Simulation summary

crystal & system & theory & remark & electron affinity from the bulk CBM, averaged over both surfaces [eV] \\
\hline
a free-standing (100) film of 6 cation layers cut from antipolar orthorhombic (Pbca) Hf0.5Zr0.5O2 & indexed on a 10.0 × 5.2 × 5.1 Å cell, Hf and Zr in alternate planes, with 1 NH3 taken up on each face per 27 Å² cell & HSE06 on r2SCAN+rVV10 geometries & not checked against measurements; sensitive to the arrangement of H; the k-mesh can miss a band edge & 0.89 \\